Simulation summary

1. NiPd₂Co (P2/m, no. 10): PET-OMat-S (machine-learned potential) softest optical mode frequency at q = 0 (negative if unstable) 52.95 cm⁻¹